gaseous Zn4(C4H10NO)3(OMe)(Me)4 (C4H10NO has SMILES CCN([O-])CC) (from the crystal with space group R3, 1 formula unit per primitive cell) was studied in rev-vdW-DF2, where its permanent electric dipole moment (μ) equals 0.87 D, its harmonic frequency of the softest vibrational mode equals 39 cm⁻¹, its mean bond length ⟨d(Zn–O)⟩ equals 2.085 Å, its mean bond length ⟨d(Zn–C)⟩ equals 1.966 Å and its mean bond length ⟨d(Zn–N)⟩ equals 2.117 Å. H2 adsorbed on Si-terminated tetragonal WSi2(112) was studied in RPBE//rev-vdW-DF2 (remark: the same calculation in rev-vdW-DF2 missed its lab check), where its energy of adsorption (negative = exothermic) equals 0.02 eV. A Ga atom (bonded to 4 O at 1.80 to 1.89 Å) in underdense amorphous InGaZnO₄ of density 4.75 g/cm³ (sample 6, generated by quenching, no defect introduced) was studied in r²SCAN (remark: such values missed their lab check; a learned potential made the glass), where its quadrupole interaction constant C_Q of the ⁷¹Ga nucleus equals -21.1 MHz and its quadrupolar asymmetry equals 0.22. Within r²SCAN, GaN (gallium(III) nitride) (space group No. 186) (wurtzite, uniaxial tension along [101̄1], all other stress components relaxed) is found to have a shortest interatomic distance d(Ga–N) at the highest stress for pairs that were neighbours before straining of 1.92 Å and a maximum Ga–N bond length at peak stress (bonds as defined in the unstrained crystal) of 2.23 Å.